rev-vdW-DF2 predicts that the reaction Si2H6* → 2 SiH3* on Rh(111) precovered with 2.5 Me-amd per nm² (1.57 nm² cell, Me-amd: N,N'-dimethylacetamidinate) (remark: this method missed its lab check on clean surfaces' barriers; a bond is so stretched that an adsorbate may be little more than its pieces; the path may rise further; only an estimate, as no saddle converged; further bonds break past the saddle) has a reverse barrier referenced to the products adsorbed separately of 4.50 eV.